Simulation summary

With r2SCAN with independent particles and HSE06's gap, where absorption reaches 1 per μm, we obtain for Sc2S3 (space group Fddd) (remark: 0.81 eV above the gap) an absorption onset (α = 1 μm⁻¹) of 2.80 eV.
Calculations on Al5As3Se3 (space group Pmm2) (gap: HSE06, wavelength: 589, thickness: 500) with r2SCAN+rVV10 with independent particles and HSE06's gap, where absorption reaches 1 per μm (remark: 1.14 eV above the gap) yield an absorption onset (α = 1 μm⁻¹) of 3.17 eV.
Calculations on Gd6WO12 (space group R-3) with an independent-particle absorption spectrum (r2SCAN, shifted to HSE06's gap) (remark: by direct transitions alone, 0.07 eV above the indirect gap) yield an absorption onset (α = 1 μm⁻¹) of 4.47 eV.
With r2SCAN with independent particles and HSE06's gap, where absorption reaches 1 per μm, we obtain for CuInTeS (space group I2$_{1}$2$_{1}$2$_{1}$) an absorption onset (α = 1 μm⁻¹) of 1.05 eV.
With r2SCAN+rVV10 with independent particles and HSE06's gap, where absorption reaches 1 per μm, we obtain for ZnIn$_{2}$SnP$_{4}$ (space group I$\bar{4}$2m) an absorption onset (α = 1 μm⁻¹) of 1.57 eV.
Calculations on CaMg$_{2}$H$_{6}$ (space group P4/mmm) with r2SCAN+rVV10 with independent particles and HSE06's gap, where absorption reaches 1 per μm yield an absorption onset (α = 1 μm⁻¹) of 3.51 eV.
With r2SCAN+rVV10 with independent particles and HSE06's gap, where absorption reaches 1 per μm, we obtain for Ca$_{3}$AlAs$_{3}$ (space group Pnma) (remark: 0.55 eV above the gap) an absorption onset (α = 1 μm⁻¹) of 1.87 eV.
With r2SCAN with independent particles and HSE06's gap, where absorption reaches 1 per μm, we obtain for nordenskiöldine (CaSn(BO$_{3}$)$_{2}$) (remark: by direct transitions alone, 0.40 eV above the indirect gap) an absorption onset (α = 1 μm⁻¹) of 6.31 eV.
Calculations on LaCrO4Cl (space group No. 12) with r2SCAN+U with independent particles and r2SCAN+U's gap, where absorption reaches 1 per μm (remark: by direct transitions alone, 0.50 eV above the indirect gap) yield an absorption onset (α = 1 μm⁻¹) of 2.50 eV.
With r2SCAN with independent particles and HSE06's gap, where absorption reaches 1 per μm, we obtain for Au$_{2}$(SeO$_{3}$)$_{2}$(SeO$_{4}$) (space group Cmc2$_{1}$) (remark: by direct transitions alone, 0.59 eV above the indirect gap) an absorption onset (α = 1 μm⁻¹) of 3.32 eV.
With an independent-particle absorption spectrum (r2SCAN, shifted to HSE06's gap), we obtain for Sc$_{3}$AlO$_{6}$ (space group R$\bar{3}$) (remark: by direct transitions alone, 0.13 eV above the indirect gap) an absorption onset (α = 1 μm⁻¹) of 6.42 eV.
Calculations on rocksalt CaO (space group Fm$\bar{3}$m) (gap: G0W0, wavelength: 589, thickness: 500) with r2SCAN with independent particles and G0W0's gap, where absorption reaches 1 per μm (remark: by direct transitions alone, 0.45 eV above the indirect gap) yield an absorption onset (α = 1 μm⁻¹) of 6.90 eV.
With r2SCAN with independent particles and HSE06's gap, where absorption reaches 1 per μm, we obtain for CuGa$_{3}$P$_{2}$Se$_{2}$ (space group P$\bar{4}$m2) an absorption onset (α = 1 μm⁻¹) of 1.71 eV.
With r2SCAN+U with independent particles and r2SCAN+U's gap, where absorption reaches 1 per μm, we obtain for Gd$_{2}$W$_{2}$O$_{9}$ (space group P2$_{1}$/c) an absorption onset (α = 1 μm⁻¹) of 3.77 eV.
Calculations on SiSe$_{2}$ (space group Fdd2) (gap: HSE06, wavelength: 589, thickness: 500) with r2SCAN with independent particles and HSE06's gap, where absorption reaches 1 per μm (remark: by direct transitions alone, 0.19 eV above the indirect gap) yield an absorption onset (α = 1 μm⁻¹) of 3.34 eV.
With r2SCAN with independent particles and HSE06's gap, where absorption reaches 1 per μm, we obtain for AgAlO$_{2}$ (space group Pna2$_{1}$) (gap: HSE06, wavelength: 589, thickness: 500) (remark: by direct transitions alone, 0.47 eV above the indirect gap) an absorption onset (α = 1 μm⁻¹) of 2.84 eV.
Calculations on Ag2CuAsO4 (space group P1) with r2SCAN with independent particles and HSE06's gap, where absorption reaches 1 per μm (remark: by direct transitions alone, 0.61 eV above the indirect gap) yield an absorption onset (α = 1 μm⁻¹) of 1.66 eV.
With r2SCAN with independent particles and HSE06's gap, where absorption reaches 1 per μm, we obtain for MnZrO$_{3}$ (space group R3c) an absorption onset (α = 1 μm⁻¹) of 4.56 eV.
Calculations on schafarzikite-type NiSb$_{2}$O$_{4}$ with r2SCAN+U with independent particles and r2SCAN+U's gap, where absorption reaches 1 per μm (remark: 0.31 eV above the gap) yield an absorption onset (α = 1 μm⁻¹) of 2.75 eV.
Calculations on HfVO$_{4}$ (space group P2/c) with r2SCAN+U with independent particles and r2SCAN+U's gap, where absorption reaches 1 per μm (remark: by direct transitions alone, 1.02 eV above the indirect gap) yield an absorption onset (α = 1 μm⁻¹) of 2.20 eV.
Calculations on NaGaTeO$_{5}$ (space group C2/c) (gap: HSE06, wavelength: 589, thickness: 500) with r2SCAN with independent particles and HSE06's gap, where absorption reaches 1 per μm (remark: 0.67 eV above the gap) yield an absorption onset (α = 1 μm⁻¹) of 4.51 eV.
With r2SCAN+rVV10 with independent particles and HSE06's gap, where absorption reaches 1 per μm, we obtain for InSbSe (space group Pm) (remark: by direct transitions alone, 0.44 eV above the indirect gap) an absorption onset (α = 1 μm⁻¹) of 1.80 eV.
Calculations on Pb$_{3}$(BO$_{3}$)$_{2}$ (space group P$\bar{1}$) with r2SCAN with independent particles and HSE06's gap, where absorption reaches 1 per μm (remark: by direct transitions alone, 0.14 eV above the indirect gap) yield an absorption onset (α = 1 μm⁻¹) of 3.40 eV.
Calculations on Ag$_{2}$CdSiTe$_{3}$S (space group Cm) with r2SCAN with independent particles and HSE06's gap, where absorption reaches 1 per μm (remark: by direct transitions alone, 0.29 eV above the indirect gap) yield an absorption onset (α = 1 μm⁻¹) of 1.59 eV.
Calculations on γ-Sb$_{2}$O$_{3}$ with r2SCAN with independent particles and HSE06's gap, where absorption reaches 1 per μm (remark: by direct transitions alone, 0.45 eV above the indirect gap) yield an absorption onset (α = 1 μm⁻¹) of 3.64 eV.
With r2SCAN with independent particles and HSE06's gap, where absorption reaches 1 per μm, we obtain for CuNbO3 (space group C2/m) (gap: HSE06, wavelength: 589, thickness: 500) (remark: by direct transitions alone, 0.06 eV above the indirect gap) an absorption onset (α = 1 μm⁻¹) of 2.43 eV.
Calculations on TiGeO$_{4}$ (space group I4$_{1}$md) with r2SCAN with independent particles and HSE06's gap, where absorption reaches 1 per μm (remark: 0.82 eV above the gap) yield an absorption onset (α = 1 μm⁻¹) of 3.98 eV.
Calculations on Sr2MgWO6 (space group I4/m) (gap: own, wavelength: 532, thickness: 500) with r2SCAN with independent particles and HSE06's gap, where absorption reaches 1 per μm yield an absorption onset (α = 1 μm⁻¹) of 4.80 eV.
With r2SCAN with independent particles and HSE06's gap, where absorption reaches 1 per μm, we obtain for Ba$_{2}$HfTiO$_{6}$ (space group P4/mmm) (gap: HSE06, wavelength: 193, thickness: 500) (remark: by direct transitions alone, 0.16 eV above the indirect gap) an absorption onset (α = 1 μm⁻¹) of 4.02 eV.
Calculations on ThTa$_{2}$O$_{7}$ (space group C2/m) (gap: G0W0, wavelength: 589, thickness: 500) with r2SCAN with independent particles and G0W0's gap, where absorption reaches 1 per μm (remark: 0.66 eV above the gap) yield an absorption onset (α = 1 μm⁻¹) of 5.27 eV.
Calculations on CuAlTe$_{2}$ (space group I$\bar{4}$2d) with r2SCAN+rVV10 with independent particles and HSE06's gap, where absorption reaches 1 per μm yield an absorption onset (α = 1 μm⁻¹) of 2.36 eV.
Calculations on Cu2BeGeSe4 (space group I-42m) with r2SCAN with independent particles and HSE06's gap, where absorption reaches 1 per μm (remark: by direct transitions alone, 0.05 eV above the indirect gap) yield an absorption onset (α = 1 μm⁻¹) of 0.88 eV.